Computed values

formula & system & theory & remark & core-level F 1s binding-energy shift (relative to F on O's site at charge +1) [eV] \\
\hline
monoclinic HfO2 & substitutional Sr on the Hf site adjacent to F in an interstitial position (Sr(Hf)–F(i)), charge -3, atom: F with 3 Hf at 2.21 to 2.82 Å, 7 O at 2.36 to 2.75 Å and 1 Sr at 2.48 Å, part of the defect & HSE06 ΔSCF on r2SCAN geometries & such values missed their lab check, which had only other elements & -2.49 \\